Simulation summary

r2SCAN predicts that hexagonal GaIrTi (P6_3/mmc, No. 194) has an incompressibility of 199 GPa.
HSE06 gives MgCu2I4 (I-42m) an incompressibility of 18 GPa.
MACE-MPA-0 (machine-learned potential) predicts that cubic HgRuBa2O6 (Fm-3m, No. 225) has an incompressibility of 105 GPa.
HSE06 gives tetragonal Sn2Ru (I4/mcm, No. 140) an incompressibility of 141 GPa.
PBEsol gives orthorhombic AlFeMn2Ta2 (Cmcm, No. 63) an incompressibility of 232 GPa.
PET-OMat-S (machine-learned potential) predicts that Ti2TaMoRh2 (P4mm) has an incompressibility of 169 GPa.
LDA predicts that SnGeO4 (Cmmm) has an incompressibility of 235 GPa.
PBEsol predicts that BaLaFeSnO6 (Pc) (on the lattice of SrLaFeSnO6) has an incompressibility of 181 GPa.
PBEsol predicts that In4Al2PAs5 (P3m1) has an incompressibility of 62 GPa.
rev-vdW-DF2 gives trigonal Ag2SrSeTe (P3m1, No. 156) an incompressibility of 46 GPa.
MACE-MPA-0 (machine-learned potential) gives Li2SiTe3 (Imm2) (remark: doubtful: the cell is unstable against strain in DFT) an incompressibility of 20 GPa.
rev-vdW-DF2 predicts that trigonal IrSeF (P3m1, No. 156) (in the unit cell of IrSF) has an incompressibility of 96 GPa.
PBEsol gives tetragonal GaNiMg (I4mm, No. 107) an incompressibility of 89 GPa.
SevenNet-l3i5 (machine-learned potential) gives tetragonal Zr2LaMg3 (P4/mmm, No. 123) an incompressibility of 55 GPa.
EAM (force field) gives tetragonal CuPd2Pt (P4/mmm, No. 123) an incompressibility of 215 GPa.
r2SCAN predicts that tetragonal Ag3Pt2 (I4/mmm, No. 139) has an incompressibility of 156 GPa.
MACE-MPA-0 (machine-learned potential) predicts that monoclinic In2Ru8Sc5Hf (P2/m, No. 10) has an incompressibility of 144 GPa.
HSE06 predicts that rhombohedral BeCd3Se4 (R3m, No. 160) has an incompressibility of 54 GPa.
MACE-MPA-0 (machine-learned potential) gives trigonal ZrTa2Sr3O9 (P-3m1, No. 164) an incompressibility of 166 GPa.
SevenNet-l3i5 (machine-learned potential) gives monoclinic Pt10TiHf (C2/m, No. 12) an incompressibility of 229 GPa.
PET-OMat-S (machine-learned potential) predicts that monoclinic SnHgCu2S2Te2 (C2, No. 5) has an incompressibility of 51 GPa.
r2SCAN gives SrCoCuZn (R3m) (on the lattice of SrPdCuZn) an incompressibility of 40 GPa.
PET-OMat-S (machine-learned potential) predicts that tetragonal PdFeCaSi2 (I-4m2, No. 119) has an incompressibility of 105 GPa.
r2SCAN gives rhombohedral Al3Co3Si (R-3m, No. 166) an incompressibility of 173 GPa.